Calculated properties

Calculations on Re2Al (space group I4/mmm) with vdW-DF2 yield a formation energy of -0.25 eV/atom.